- reaction TiCl4* → TiCl3* + Cl* on Al-terminated γ-TiAl(110) precovered with 6.6 C2H5 per nm², 1.37 nm² cell: harmonic transition-state theory on r²SCAN+rVV10//rev-vdW-DF2 (remark: the same calculation in rev-vdW-DF2 missed its lab check on clean surfaces' barriers; the surface itself rearranges; the energy of spin polarization is rev-vdW-DF2's; the program warned about an electronic state; an adsorbed state may be short-lived; the saddle has no imaginary mode on a rigid slab; the layer rearranges into a higher form than its reference, and a lower one may exist; may include a further rebuilding of the surface; the slab's lower magnetic state isn't used; may be too fast, as any rise to the separated fragments isn't counted) log10 k$_{fwd}$ (s⁻¹) at 200 °C -6.3, log10 k$_{fwd}$ (s⁻¹) at 300 °C -3.0, log10 k$_{fwd}$ (s⁻¹) at 400 °C -0.7